Calculated properties

When a substitutional Ce dopant (CeSi) in elemental silicon is calculated with r²SCAN, the d_NN(Ce–Si) at q = +1 is 2.73 Å, the displacement of Ce from the lattice site in charge state +1 is 1.15 Å, the d_NN(Ce–Si) at q = 0 is 2.77 Å, the displacement of Ce from the lattice site in charge state 0 is 1.09 Å, the d_NN(Ce–Si) at q = -1 is 2.76 Å and the displacement of Ce from the lattice site in charge state -1 is 1.09 Å.